{"compound": "Hf6Zr2Ti2Se19Cl", "system": "freestanding sheet", "method": "DFT-PBEsol", "density of states N(E) averaged over approximately EF ± 0.4 eV [states/eV per atom]": 0.281}
{"compound": "rhombohedral LiZrCu3Au", "space_group": "R3m", "method": "DFT-PBEsol", "density of states N(E) averaged over approximately EF ± 0.4 eV [states/eV per atom]": 0.549}
{"compound": "cubic MgIn5O8", "space_group": "F-43m", "method": "r2SCAN+D3(BJ)", "density of states N(E) averaged over approximately EF ± 0.4 eV [states/eV per atom]": 0.077}
{"compound": "cubic Ce4Rh12Si", "space_group": "Im-3m", "system": "neutral rhodium vacancy (V_Rh) (12-fold site), supercell of 34 atoms", "method": "N12", "density of states N(E) averaged over approximately EF ± 0.4 eV [states/eV per atom]": 1.286}
{"compound": "Ca3AuIn3Ge2", "space_group": "P31m", "system": "neutral In vacancy, 27-atom cell", "method": "DFT-PBEsol", "density of states N(E) averaged over approximately EF ± 0.4 eV [states/eV per atom]": 0.293}
{"compound": "Cu3Au-type TiPt3", "system": "silicon substituting for platinum (Si_Pt), sublattice concentration 1/24", "method": "rev-vdW-DF2", "remark": "doubtful", "density of states N(E) averaged over approximately EF ± 0.4 eV [states/eV per atom]": 0.960}
{"compound": "rhombohedral SrTa3O6", "space_group": "R3m", "method": "BLYP", "density of states N(E) averaged over approximately EF ± 0.4 eV [states/eV per atom]": 0.417}
{"compound": "tetragonal CoPdP", "space_group": "P4/nmm", "system": "nickel substituting for cobalt (Ni_Co), sublattice concentration 1/8", "method": "r2SCAN+rVV10", "density of states N(E) averaged over approximately EF ± 0.4 eV [states/eV per atom]": 0.328}
{"compound": "Y4Ir3Au", "space_group": "P4/mmm", "method": "DFT (LDA)", "density of states N(E) averaged over approximately EF ± 0.4 eV [states/eV per atom]": 0.513}
{"compound": "HfTa5C6", "space_group": "C2/m", "system": "neutral C vacancy (site 1 of 2), 36-atom cell", "method": "DFT-PBEsol", "density of states N(E) averaged over approximately EF ± 0.4 eV [states/eV per atom]": 0.301}
{"compound": "Ta3ReSe8", "space_group": "Imm2", "system": "As substituting for Se (site 3 of 4), 12.5% As", "method": "DFT-r2SCAN", "density of states N(E) averaged over approximately EF ± 0.4 eV [states/eV per atom]": 0.362}
{"compound": "trigonal Hf3S4Te2", "space_group": "P3m1", "system": "neutral hafnium vacancy (V_Hf) (site 2 of 3), supercell of 36 atoms", "method": "rev-vdW-DF2", "remark": "doubtful: the cell, or its vacuum, may be too small for this result", "density of states N(E) averaged over approximately EF ± 0.4 eV [states/eV per atom]": 0.209}
{"compound": "triclinic MnAl10Au2", "space_group": "P1", "system": "two dopants in close proximity", "method": "DFT-r2SCAN", "density of states N(E) averaged over approximately EF ± 0.4 eV [states/eV per atom]": 0.372, "spin polarisation in the vicinity of the Fermi level [%]": -25.57, "total spin moment per cell [μB]": 2.441, "maximum site-projected spin moment [μB]": 2.800}
{"compound": "Ti2RhCo5", "space_group": "I4/mmm", "system": "neutral Co-on-Ti antisite, 32-atom cell", "method": "DFT-PBEsol", "density of states N(E) averaged over approximately EF ± 0.4 eV [states/eV per atom]": 1.268, "spin polarisation in the vicinity of the Fermi level [%]": -28.65, "total spin moment per cell [μB]": 19.56, "maximum site-projected spin moment [μB]": 1.783}
{"compound": "Rh2Ni2AsP", "space_group": "P4mm", "method": "HISS", "density of states N(E) averaged over approximately EF ± 0.4 eV [states/eV per atom]": 0.098}
{"compound": "rhombohedral Ba3SbO6", "space_group": "R-3", "system": "neutral oxygen vacancy (V_O), supercell of 30 atoms", "method": "DFT-PBEsol", "density of states N(E) averaged over approximately EF ± 0.4 eV [states/eV per atom]": 0.588}
{"compound": "Mo3B2", "space_group": "P4/mbm", "method": "PBEsol+SOC", "density of states N(E) averaged over approximately EF ± 0.4 eV [states/eV per atom]": 0.544}
{"compound": "cubic Ti3VN4", "space_group": "Pm-3m", "method": "SCAN", "remark": "doubtful: the cells may be in different spin or electronic states, so their differences needn't come from the stated change", "density of states N(E) averaged over approximately EF ± 0.4 eV [states/eV per atom]": 0.467, "energy relative to the composition-weighted average of TiN and VN in their Fm-3m forms [meV per atom]": -26.14}
{"compound": "hexagonal SrPd3CuB", "space_group": "P6/mmm", "system": "indium substituting for palladium (In_Pd), sublattice concentration 1/18", "method": "r2SCAN+rVV10", "density of states N(E) averaged over approximately EF ± 0.4 eV [states/eV per atom]": 0.334}
{"compound": "tetragonal Co9B2Si4", "space_group": "I-42m", "system": "neutral silicon vacancy (V_Si), supercell of 30 atoms", "method": "DFT-r2SCAN", "density of states N(E) averaged over approximately EF ± 0.4 eV [states/eV per atom]": 0.569, "spin polarisation in the vicinity of the Fermi level [%]": -35.88, "total spin moment per cell [μB]": 16.25, "maximum site-projected spin moment [μB]": 1.516}
{"compound": "Sr3Zn3Al", "space_group": "P-1", "system": "neutral Sr vacancy (15-fold site), 28-atom cell", "method": "OFR2", "density of states N(E) averaged over approximately EF ± 0.4 eV [states/eV per atom]": 0.678}
{"compound": "cubic Zr4Co7Ge6", "space_group": "Im-3m", "system": "neutral zirconium-on-cobalt antisite (Zr_Co) (6-fold site), supercell of 34 atoms", "method": "DFT-r2SCAN", "density of states N(E) averaged over approximately EF ± 0.4 eV [states/eV per atom]": 0.519}
{"compound": "tetragonal Sc4Ru3Si", "space_group": "P4/mmm", "system": "neutral oxygen in an interstitial position (O_i), supercell of 32 atoms", "method": "r2SCAN+D3(BJ)-ATM", "density of states N(E) averaged over approximately EF ± 0.4 eV [states/eV per atom]": 0.453}
{"compound": "rhombohedral Ru2Pt3", "space_group": "R-3m", "method": "HISS", "density of states N(E) averaged over approximately EF ± 0.4 eV [states/eV per atom]": 0.771}
{"compound": "rhombohedral LaRuPd2Al4", "space_group": "R-3m", "system": "neutral nitrogen in an interstitial position (N_i), supercell of 32 atoms", "method": "optB88-vdW", "density of states N(E) averaged over approximately EF ± 0.4 eV [states/eV per atom]": 0.371}
{"compound": "cubic VPd3", "space_group": "Pm-3m", "system": "cadmium substituting for vanadium (Cd_V), sublattice concentration 1/8", "method": "DFT-PBEsol", "density of states N(E) averaged over approximately EF ± 0.4 eV [states/eV per atom]": 0.923, "spin polarisation in the vicinity of the Fermi level [%]": 59.71, "maximum site-projected spin moment [μB]": 1.359}
{"compound": "monoclinic Ti3Bi", "space_group": "C2", "system": "neutral titanium vacancy (V_Ti) (8-fold site), supercell of 32 atoms", "method": "r2SCAN+D3(BJ)-ATM", "density of states N(E) averaged over approximately EF ± 0.4 eV [states/eV per atom]": 1.018}
{"compound": "tetragonal NiIn3", "space_group": "P4_2/mnm", "system": "lead substituting for indium (Pb_In) (6-fold site), sublattice concentration 1/24", "method": "DFT-HSE06", "density of states N(E) averaged over approximately EF ± 0.4 eV [states/eV per atom]": 0.381}
{"compound": "rhombohedral Ta5W2", "space_group": "R-3m", "system": "neutral tungsten-on-tantalum antisite (W_Ta) (next to 7 Ta and 1 W), supercell of 28 atoms", "method": "DFT-PBEsol", "density of states N(E) averaged over approximately EF ± 0.4 eV [states/eV per atom]": 0.910}
{"compound": "monoclinic Sc9Ni3PtAu5", "space_group": "Cm", "system": "two dopants in close proximity", "method": "HSEsol", "remark": "doubtful: the cells may differ in a second way, such as a distortion that only some of them made, so their differences needn't come from the stated change", "density of states N(E) averaged over approximately EF ± 0.4 eV [states/eV per atom]": 0.513}
{"compound": "orthorhombic SrMgAg", "space_group": "Pnma", "method": "DFT-PBEsol", "density of states N(E) averaged over approximately EF ± 0.4 eV [states/eV per atom]": 0.573}
{"compound": "Ti2InN", "space_group": "P63/mmc", "system": "Ca substituting for In, 1 in 8", "method": "DFT-PBEsol", "density of states N(E) averaged over approximately EF ± 0.4 eV [states/eV per atom]": 0.586}